Computed values

We ran RPBE on an As dangling bond with mixed Al/Ga/In back bonds (one of each) near the As-terminated In0.5Ga0.5As(001)/Al2O3 interface (1.0 Å into the In0.5Ga0.5As from interface 2, the lower As-terminated (001) face of In0.5Ga0.5As against Al2O3, total charge 0, reaction: As-H + H2O → As-OH + H2) (remark: one path at one site in one model; an end point may not be fully relaxed; the end is hardly a minimum; not checked against measurements) and found that its energy of the final state relative to the neutral passivated site alone and H2O in the gas is 1.51 eV.
We ran a collision-limit estimate on PBE0-D3(BJ) on the gas-phase reaction InBr2 → InBr + Br (remark: not checked against measurements) and found that its log10 of an upper bound on the high-pressure rate constant in s⁻¹ (200 °C) is -1.5, its log10 of an upper bound on the high-pressure rate constant in s⁻¹ (300 °C) is 1.4 and its log10 of an upper bound on the high-pressure rate constant in s⁻¹ (400 °C) is 3.4.
When Pd3Ca2Ge in #166 is calculated with DFT (r2SCAN) (remark: not checked against measurements), the Fermi surface area summed over both spins is 14.9 Å⁻², the mean Fermi velocity is 7.28 ×10⁵ m/s and the density of states at the Fermi level is 0.264 states/(eV atom).
When O-site N in amorphous In-Ga mixed oxide ([In]:[Ga] = 2:1) (at an O site originally bonded to In at 2.12 Å, In at 2.15 Å, In at 2.24 Å, In at 2.26 Å) is calculated with DFT (r2SCAN) (remark: a learned potential made the glass; not checked against measurements, and a related check on crystals missed; a single hole may be bound too weakly; one site in one model), the transition level below conduction band (+1/0) is 0.18 eV, the transition level below conduction band (0/-1) is 0.25 eV, the transition level above valence band (+1/0) is 1.20 eV and the transition level above valence band (0/-1) is 1.13 eV.
We ran transition-state theory on r²SCAN+rVV10 on tetrakis(dimethylamido)hafnium adsorbed on a full inhibitor layer of pyridine (bound by pyridine → C5H4N* + H*; 3.8 per nm²) on clean TiSi2(001) with the C54 structure (1.57 nm² cell) (remark: not checked against measurements; the slab has a lower form; with estimated vibrations) and found that its Arrhenius activation energy of molecular desorption (250 °C) is 0.63 eV, its log10 of the prefactor of molecular desorption in s⁻¹ (250 °C) is 19.1, its log10 of the rate constant of molecular desorption in s⁻¹ (150 °C) is 11.6 and its log10 of the rate constant of molecular desorption in s⁻¹ (250 °C) is 13.0.
We ran rev-vdW-DF2 on the reaction Ni(CH2CHCH2)* + H* → Ni* + CH3CHCH2* on Ni-terminated δ-Ni2Si(100) (axes b < a < c) (remark: this method missed its lab check; the saddle is only one stage's, and another may be higher; DFT didn't follow the whole path) and found that its activation barrier from the separately adsorbed reactants is 0.44 eV.
We ran hybrid DFT (HSE06) on monoclinic (P21/c) ZrO2 with uncompensated vacancies on 3.12% of the O sites (stress-free, Zr32O62 cell) (remark: not checked against measurements) and found that its mean static permittivity (at fixed strain) is 19.4, its mean optical permittivity is 4.99, its lowest principal static permittivity (at fixed strain) is 16.2, its middle principal static permittivity (at fixed strain) is 20.1 and its highest principal static permittivity (at fixed strain) is 21.8.
When a substitutional Br atom in α-Ge (charge +1, no free-carrier scattering, 1e20 defects/cm³) is calculated with PBEsol (partly with r²SCAN force constants) + T-matrix and Boltzmann transport (remark: the same calculation in r2SCAN missed its lab check on dopants that give free carriers; rough, as its electronic state depends on the k-points; the host's gap nearly or wholly closes in this functional), the lattice thermal conductivity at 200 K is 33.5 W/(m K), the lattice thermal conductivity at 400 K is 19.9 W/(m K) and the lattice thermal conductivity at 600 K is 14.1 W/(m K).
When gaseous InMe2(NHEt) is calculated with PBE0-D3(BJ), the dipole moment is 0.57 D, the HOMO energy is -6.02 eV, the computed HOMO-LUMO gap is 5.49 eV, the zero-point energy is 400.6 kJ/mol, the standard entropy at 298 K is 442 J/(mol K) and the harmonic wavenumber of the strongest infrared band is 1160 cm-1.
We ran hybrid DFT (HSE06) on an O-site vacancy in monoclinic ZrO2 in #14 (charge -1, spin 1/2, on the O site with 4 Zr at a mean 2.21 Å, about C1 symmetry, nucleus: Zr with 7 O at 2.05 to 2.29 Å, 5.81 Å from the atom with the most spin) (remark: hardly checked against measurements for such a metal; much of the isotropic part may be the PAW potential's error; the isotropic part is numerically unsure by about 3 MHz; the orbital term is left out, and may be large; the isotropic part lacks core polarization) and found that its principal ⁹¹Zr hyperfine value (smallest in size) is -8.89 MHz, its principal ⁹¹Zr hyperfine value (middle in size) is -10.4 MHz and its principal ⁹¹Zr hyperfine value (largest in size) is -10.9 MHz.
When wurtzite-type GaN with lithium substituted on 8.33% and phosphorus on 8.33% of the cation sites (stress-free, one quasi-random Ga40Li4P4N48 cell, single domain) is calculated with DFT (r2SCAN) (remark: not checked against measurements; functionals disagree widely), the piezoelectric constant e33 is 0.35 C/m².
We ran HSE06 on r²SCAN geometries on a Zn atom (bonded to 4 O; 3.56 Å from the defect) at interstitial H (charge +1; as a hydroxyl; nearest metals In at 2.6 Å, Zn at 2.7 Å, In at 2.8 Å, Ga at 3.0 Å and In at 3.1 Å) in reduced-density amorphous InGaZnO4 (ρ = 5.53 g cm⁻³) (remark: such values missed their lab check; a learned potential made the glass) and found that its quadrupole coupling C_Q of ⁶⁷Zn is -28.7 MHz.
We ran RPBE//rev-vdW-DF2 on OH overlayer on Rh(111) (1.01 nm² cell) and found that its mean formation energy per adsorbate (1.0 per nm², against H2O(g) and H2(g)) is 0.54 eV, its mean formation energy per adsorbate (4.0 per nm², against H2O(g) and H2(g)) is 0.42 eV, its mean formation energy per adsorbate (7.9 per nm², against H2O(g) and H2(g)) is 0.40 eV, its mean formation energy per adsorbate (11.9 per nm², against H2O(g) and H2(g)) is 0.55 eV, its mean formation energy per adsorbate (13.9 per nm², against H2O(g) and H2(g)) is 0.67 eV and its mean formation energy per adsorbate (15.9 per nm², against H2O(g) and H2(g)) is 0.73 eV.
When NH3 adsorbed on the Ru (10-11) facet is calculated with RPBE//rev-vdW-DF2 (remark: the same calculation in rev-vdW-DF2 missed its lab check on binding energies), the harmonic free energy of adsorption at 10 Pa (200 °C) is 0.38 eV, the harmonic free energy of adsorption at 10 Pa (300 °C) is 0.59 eV and the harmonic free energy of adsorption at 10 Pa (400 °C) is 0.80 eV.
When an O atom (bonded to 4 In; 2.42 Å from the defect) at an O vacancy holding one H (charge +1; as H on metal; the missing O was bonded to 4 In; nearest metals In at 2.0 Å, In at 2.3 Å, In at 2.6 Å, In at 2.6 Å and In at 3.5 Å) in amorphous InGaZnO_x (In/Ga/Zn molar ratio 4/1/1) is calculated with DFT (r2SCAN) (remark: such values missed their lab check; a learned potential made the glass), the quadrupole coupling C_Q of ¹⁷O is -1.53 MHz and the field-gradient asymmetry η is 0.56.
When the recoil ejection of SiF from the surface of Si(100)-(2×1), with one F on each dimer atom (kick 25° from the outward normal at a random open azimuth to the group SiF as a whole, which has 3 Si-Si bonds to the surface and whose Si lies 1.51 Å below the highest atom, 1.18 nm² cell at 0 K, one trajectory after a recoil of 8.762 eV) is calculated with r²SCAN molecular dynamics, the magnetic moment within the SiF's atomic spheres (at 125.2 fs) is 0.15 μB, the magnetic moment within the SiF's atomic spheres (at 159.79 fs) is 0.23 μB and the magnetic moment within the SiF's atomic spheres (at 199.02 fs) is 0.26 μB.
We ran transition-state theory on r²SCAN+rVV10 on MoO2Cl2 adsorbed on a full inhibitor layer of butylphosphonic acid (bound by BuPO3H2 → PC4H10O3* + ½ H2; 5.6 per nm²) on bare TiN(100) slab (1.78 nm² cell, gas at 10 Pa) (remark: not checked against measurements; with estimated vibrations) and found that its log10 of the equilibrium fractional coverage by the intact molecule, ignoring reactions (400 °C) is -9.5.
When the gas-phase electron-impact dissociative ionization SOF2 + e⁻ → F⁺ + SOF + 2e⁻ is calculated with CCSD(T)//ωB97X-D3(BJ) (remark: not checked against measurements), the thermochemical threshold energy at 0 K is 21.31 eV.
When the reaction O-H* + Ru(EtCp)2 → O-Ru(EtCp)* + EtCpH (Ru(EtCp)2 = bis(ethylcyclopentadienyl)ruthenium) at a full inhibitor layer of tris(dimethylamino)(methyl)silane (bound by SiMe(NMe2)3 + H* → SiC5H15N2* + C2H7N; 1.4 per nm²), less one molecule per cell, on a-SiO2 with an OH site density of 4.1 sites/nm² (1.45 nm² cell) is calculated with HSE06-D3(BJ)//r²SCAN+rVV10 (remark: not checked against measurements; one patch of a glass that a learned potential made; the slab has a lower form), the transition-state energy (relative to the separated reactants) is 1.06 eV, the activation barrier (from the adsorbed state) is 2.31 eV, the reaction energy (from the separated reactants to the adsorbed products) is -0.07 eV and the reaction energy (from the separated reactants to the separated products) is 1.68 eV.
We ran HSE06 on r²SCAN geometries on an excess Ba atom dissolved in methylated organosilicate (SiCOH), one –CH3 per Si (mean over cells' lowest sites) (remark: not checked against measurements; the glass is a bond-switching model) and found that its transition level above valence band (+2/0) is 4.17 eV.
When the reaction Mo(CO)6 → Mo(CO)5* + CO at a full inhibitor layer of 1,3-dimethylimidazol-2-ylidene (bound by IMe → IMe*; 0.9 per nm²) on a-Al2O3 with an OH site density of 7.2 sites/nm² (1.11 nm² cell, gas at 10 Pa) is calculated with transition-state theory on HSE06-D3(BJ)//r²SCAN+rVV10 (remark: not checked against measurements; one patch of a glass that a learned potential made; the slab has a lower form; with estimated vibrations), the log10 of the net rate per site in s⁻¹, ignoring competing reactions (150 °C) is -3.3, the log10 of the net rate per site in s⁻¹, ignoring competing reactions (250 °C) is -2.7 and the log10 of the net rate per site in s⁻¹, ignoring competing reactions (350 °C) is -2.2.
We ran DFT-PBEsol on gadolinium-doped wurtzite Ga0.75Sc0.25N (4.17% of cation sites) (stress-free, one quasi-random Ga34Sc12Gd2N48 cell) (remark: not checked against measurements) and found that its electromechanical coupling kt² is 8.7 %.
When the aqueous oxidation of the Ge-H bond of GeH(GeH3)2-H (a cluster model of germanium) by HO2⁻ (1 further explicit water, etchant at 1 mol/L, one-step oxidation) is calculated with PBE0-D3(BJ)/SMD//B3LYP-D4 (remark: this method missed its lab check; with so few waters the separated reactants lie too high, so the etchant seems too reactive; ωB97M-V's barriers for Ge and SiGe are far above those from measured etch rates), the Gibbs energy barrier at 25 °C (largest rise from the reactants or any minimum reached first) is 107.2 kJ/mol and the log10 of the Eyring rate per bond in s⁻¹ (25 °C, 1 mol/L of etchant) is -6.0.
We ran ωB97X-D3(BJ) on the transition structure for Mo(HCOO)(OH)Cl2 formation by gas-phase addition of HCHO to MoO2Cl2 (singlet path, step 1 of 2) and found that its H-C distance (bond that the reaction breaks) is 1.10 Å, its H-C Mayer bond order (bond that the reaction breaks) is 0.93, its H-O distance (bond that the reaction forms) is 2.25 Å, its H-O Mayer bond order (bond that the reaction forms) is 0.00, its C-O distance (bond that the reaction forms) is 3.15 Å and its C-O Mayer bond order (bond that the reaction forms) is 0.00.
We ran r²SCAN molecular dynamics on one impact of a neutral 56 eV Ar atom on (0001) plane of graphite (incident along the normal, aimed at a point 0.1 Å from the middle of the widest gap between the top atoms, on a line that passes 1.32 Å from C at the top and 1.36 Å from C at the top, slab at 0 K, at the moment of the greatest force on the projectile) (remark: the total energy wasn't well conserved; one trajectory, not a mean) and found that its kinetic energy of the projectile is 29.67 eV.
When H2O2-induced Ge–Si bond oxidation with F⁻ participation in aqueous medium for a cluster mimicking SiGe (GeH2(SiH3)-SiH3) (3 further explicit waters, etchant at 1 mol/L, its parts already together, multistep oxidation) is calculated with ωB97M-V/SMD//B3LYP-D4 (remark: this method missed its lab check; ωB97M-V's barriers for Ge and SiGe are far above those from measured etch rates), the gas-phase electronic part of the Gibbs energy barrier at 25 °C is 2.3 kJ/mol, the continuum solvation part of the Gibbs energy barrier at 25 °C is 55.8 kJ/mol, the zero-point part of the Gibbs energy barrier at 25 °C is -4.1 kJ/mol, the thermal enthalpy part of the Gibbs energy barrier at 25 °C is 6.6 kJ/mol and the entropic (-TΔS) part of the Gibbs energy barrier at 25 °C is 34.7 kJ/mol.
When the gas-phase ion-pair formation e⁻ + Cu(acac)(PH3) → Cu(acac)⁻ + PH3⁺ + e⁻ (acac: acetylacetonato) is calculated with ωB97M-V//ωB97X-D3(BJ) (remark: not checked against measurements), the thermochemical threshold energy at 0 K is 10.85 eV.
We ran PBEsol on r²SCAN geometries on Mn incorporated on the Ti sublattice in Ti2N in #136 (remark: not checked against measurements) and found that its solution energy (against bulk Mn and bulk Ti) is 1.78 eV.
When the reaction H2S(g) → S(surface) + H2(g) on S-covered Al(110) at a coverage of 17.8 S atoms/nm², starting from the clean surface (0.90 nm² cell) is calculated with r²SCAN+rVV10 (remark: this method missed its lab check; a rebuilt layer, which a real surface needn't reach), the mean reaction energy (from zero up to this coverage) is -1.83 eV.
We ran DFT (r2SCAN) on Bi-doped 3C-SiC (F-43m, 4.5×10²⁰ cm⁻³, 0.926% of Si sites substituted) (periodic array of neutral dopants, at the undoped r2SCAN lattice, no spin-orbit coupling) (remark: the same calculation in HSE06 missed its lab check) and found that its Fermi level above the valence band edge is 2.025 eV, its optical effective mass of the electrons is 0.329 m_e and its unscreened plasma energy is 1.37 eV.
We ran r²SCAN+rVV10 on Mg-doped m-Hf0.5Zr0.5O2 (P21/c), 6.25 cat% Mg, with 3.12% compensating O vacancies (clamped to the polar phase's (001) plane at 0% biaxial strain, in its own lowest orientation, one quasi-random Hf15Zr15Mg2O62 cell) (remark: not checked against measurements) and found that its mean static permittivity (at fixed strain) is 17.6, its static permittivity normal to the film (at fixed strain, with its long axis along the film's normal and its twofold axis in the film's plane) is 15.3, its mean optical permittivity is 4.60, its lowest principal static permittivity (at fixed strain) is 15.2, its middle principal static permittivity (at fixed strain) is 18.8 and its highest principal static permittivity (at fixed strain) is 18.9.
We ran DFT (r2SCAN) on V_O–Cl complex near the a-Al2O3/a-InGaZnO4 interface (1.5 Å into the amorphous InGaZnO4 from interface 1) (remark: one site in one model; a nearby site is lower; a lower state of another sort isn't counted; a lower structure may be missing; not checked against measurements) and found that its passivation reaction energy (negative if exothermic) exchanging atoms with Cl2 molecules (Fermi level at mid-gap of amorphous InGaZnO4) is -1.43 eV and its passivation reaction energy (negative if exothermic) from HCl, releasing 1/2 H2 (Fermi level at mid-gap of amorphous InGaZnO4) is -0.46 eV.